DFT-HSE06 run on V_O with added H near the a-ZrO2/a-Al2O3 interface, 1.8 Å from interface 1 on the amorphous ZrO2 side (remark: one site in one model; a metastable level; the passivant doesn't stay bonded at the defect; its depth differs with its charge; this method missed its lab check) finished: ε(+3/+2) − E_VBM, a-ZrO2 = 4.23 eV, ε(+2/+1) − E_VBM, a-ZrO2 = 1.69 eV